First-principles data

With DFT-HSE06, we obtain for monoclinic S2TeZn3 [Cc, #9] a formation enthalpy of -0.81 eV per atom. With DFT-r2SCAN, we obtain for chalcopyrite LiInTe2 [I-42d] a formation enthalpy of -0.78 eV per atom. With DFT-r2SCAN, we obtain for Ti2TaTl [P4/mmm] (no spin) a formation enthalpy of -0.03 eV per atom. Calculations on tetragonal Co4Ge2Hf [P42/mnm, #136] with DFT-r2SCAN yield a formation enthalpy of -0.25 eV per atom. Measurements on Ga2S3 (Cc) find a formation enthalpy of -516.3 kJ/mol (298 K). Calculations on monoclinic digallium trisulfide (Ga2S3) [C2/c, #15] with DFT-r2SCAN yield a formation enthalpy of -0.24 eV per atom. With DFT-r2SCAN, we obtain for cubic AlAu4 [P213, #198] a formation enthalpy of -0.21 eV per atom. Calculations on monoclinic Ba3Mo2O8 [C2, #5] with r2SCAN+U yield a formation enthalpy of -2.65 eV per atom. With DFT-HSE06, we obtain for tetragonal MgPRb [P4/nmm, #129] a formation enthalpy of -0.71 eV per atom. With r2SCANh, we obtain for monoclinic As8O32PbSr3Zr4 [C2/m, #12] (NM calculation) a formation enthalpy of -2.29 eV per atom. Calculations on monoclinic AuGaTe [P21/c, #14] with DFT-r2SCAN yield a formation enthalpy of -0.28 eV per atom. Calculations on rhombohedral Cu12Dy2Ga5 [R-3m, #166] with DFT-r2SCAN yield a formation enthalpy of -0.24 eV per atom. Calculations on tetragonal Be2CuGaTe4 [I-4, #82] with r2SCAN+rVV10 yield a formation enthalpy of -0.38 eV per atom. Calculations on Ag2Au2Zn [C2/m] with DFT-r2SCAN yield a formation enthalpy of -0.10 eV per atom. With DFT-r2SCAN, we obtain for monoclinic Br8K2Sr3 [C2, #5] a formation enthalpy of -2.27 eV per atom. With DFT-HSE06, we obtain for triclinic Ag16B8In7S32Sb [P1, #1] (NM calculation) a formation enthalpy of -0.41 eV per atom. With DFT-r2SCAN, we obtain for trigonal AuRhSn2 [P-3m1, #164] a formation enthalpy of -0.34 eV per atom.